Simulation summary

We ran a collision-limit estimate on PBE0-D3(BJ) on the gas-phase reaction RuF6 → RuF5 + F (remark: not checked against measurements) and found that its log10 of an upper bound on the high-pressure rate constant in s⁻¹ (200 °C) is -0.9, its log10 of an upper bound on the high-pressure rate constant in s⁻¹ (300 °C) is 2.3 and its log10 of an upper bound on the high-pressure rate constant in s⁻¹ (400 °C) is 4.5.

When the gas-phase reaction La(OMe)3 → La(OMe)2 + OMe is calculated with a collision-limit estimate on r2SCAN-D4//PBE0-D3(BJ) (remark: not checked against measurements), the log10 of an upper bound on the high-pressure rate constant in s⁻¹ (200 °C) is -29.1, the log10 of an upper bound on the high-pressure rate constant in s⁻¹ (300 °C) is -20.9 and the log10 of an upper bound on the high-pressure rate constant in s⁻¹ (400 °C) is -15.1.

When the gas-phase reaction BMe2(StBu) → BMe2 + StBu is calculated with a collision-limit estimate on ωB97M(2)//PBE0-D3(BJ) (remark: not checked against measurements), the log10 of an upper bound on the high-pressure rate constant in s⁻¹ (200 °C) is -29.1, the log10 of an upper bound on the high-pressure rate constant in s⁻¹ (300 °C) is -20.6 and the log10 of an upper bound on the high-pressure rate constant in s⁻¹ (400 °C) is -14.6.

When the gas-phase reaction SiMe(OMe)3 → SiMe(OMe)2 + OMe is calculated with a collision-limit estimate on CCSD(T)//PBE0-D3(BJ) (remark: not checked against measurements), the log10 of an upper bound on the high-pressure rate constant in s⁻¹ (200 °C) is -38.0, the log10 of an upper bound on the high-pressure rate constant in s⁻¹ (300 °C) is -28.0 and the log10 of an upper bound on the high-pressure rate constant in s⁻¹ (400 °C) is -21.0.

We ran a collision-limit estimate on CCSD(T)//PBE0-D3(BJ) on the gas-phase reaction Ag(NEtMe) → Ag + NEtMe (remark: not checked against measurements) and found that its log10 of an upper bound on the high-pressure rate constant in s⁻¹ (200 °C) is 1.9, its log10 of an upper bound on the high-pressure rate constant in s⁻¹ (300 °C) is 4.4 and its log10 of an upper bound on the high-pressure rate constant in s⁻¹ (400 °C) is 6.1.

When the gas-phase reaction Hf(NMe2)3(OEt) → Hf(NMe2)3 + OEt is calculated with a collision-limit estimate on ωB97M-V//PBE0-D3(BJ) (remark: not checked against measurements), the log10 of an upper bound on the high-pressure rate constant in s⁻¹ (200 °C) is -36.8, the log10 of an upper bound on the high-pressure rate constant in s⁻¹ (300 °C) is -27.0 and the log10 of an upper bound on the high-pressure rate constant in s⁻¹ (400 °C) is -20.1.

We ran a collision-limit estimate on ωB97M-V//PBE0-D3(BJ) on the gas-phase reaction Mo(CO)5(py) → Mo(CO)4(py) + CO (py: pyridine) (remark: not checked against measurements) and found that its log10 of an upper bound on the high-pressure rate constant in s⁻¹ (200 °C) is 3.1, its log10 of an upper bound on the high-pressure rate constant in s⁻¹ (300 °C) is 5.9 and its log10 of an upper bound on the high-pressure rate constant in s⁻¹ (400 °C) is 7.8.

When the gas-phase reaction GaCl2(OH) → GaCl(OH) + Cl is calculated with a collision-limit estimate on CCSD(T)//PBE0-D3(BJ) (remark: not checked against measurements), the log10 of an upper bound on the high-pressure rate constant in s⁻¹ (200 °C) is -28.4, the log10 of an upper bound on the high-pressure rate constant in s⁻¹ (300 °C) is -20.5 and the log10 of an upper bound on the high-pressure rate constant in s⁻¹ (400 °C) is -15.0.

We ran a collision-limit estimate on r2SCAN-D4//PBE0-D3(BJ) on the gas-phase reaction AgCl(CO) → AgCl + CO (remark: not checked against measurements) and found that its log10 of an upper bound on the high-pressure rate constant in s⁻¹ (200 °C) is 2.4, its log10 of an upper bound on the high-pressure rate constant in s⁻¹ (300 °C) is 5.0 and its log10 of an upper bound on the high-pressure rate constant in s⁻¹ (400 °C) is 6.8.

We ran a collision-limit estimate on ωB97M-V//PBE0-D3(BJ) on the gas-phase reaction [InCl3]2 → 2 InCl3 (remark: not checked against measurements) and found that its log10 of an upper bound on the high-pressure rate constant in s⁻¹ (200 °C) is 4.6, its log10 of an upper bound on the high-pressure rate constant in s⁻¹ (300 °C) is 7.0 and its log10 of an upper bound on the high-pressure rate constant in s⁻¹ (400 °C) is 8.7.

When the gas-phase reaction SiCl3(OCH2CF3) → SiCl3 + OCH2CF3 is calculated with a collision-limit estimate on ωB97M(2)//PBE0-D3(BJ) (remark: not checked against measurements), the log10 of an upper bound on the high-pressure rate constant in s⁻¹ (200 °C) is -34.5, the log10 of an upper bound on the high-pressure rate constant in s⁻¹ (300 °C) is -25.0 and the log10 of an upper bound on the high-pressure rate constant in s⁻¹ (400 °C) is -18.3.

We ran a collision-limit estimate on PBE0-D3(BJ) on the gas-phase reaction [ZnCl(SMe)]2 → 2 ZnCl(SMe) (remark: not checked against measurements) and found that its log10 of an upper bound on the high-pressure rate constant in s⁻¹ (200 °C) is 4.0, its log10 of an upper bound on the high-pressure rate constant in s⁻¹ (300 °C) is 6.7 and its log10 of an upper bound on the high-pressure rate constant in s⁻¹ (400 °C) is 8.6.